Calculated properties

Boltzmann transport with scattering in proportion to the density of states (r²SCAN's bands fitted to HSE06's, with spin-orbit coupling) run on cubic antiperovskite BiSr₃N, temperature: 900, bands: hse06, doping: 20 finished: Seebeck coefficient with 10²⁰ electrons per cm³ at 900 K, with scattering in proportion to the density of states = -132 μV/K, Seebeck coefficient with 10²⁰ holes per cm³ at 900 K, with scattering in proportion to the density of states = 53 μV/K